Computed values

Calculations on YSc2ZrO (P4/mmm) with r²SCAN yield a CIE 1976 lightness of 75, an a* (CIELAB colour) of 4, a CIELAB b* (+ yellow, − blue) of 0.00 and a C*<sub>ab</sub> of 4.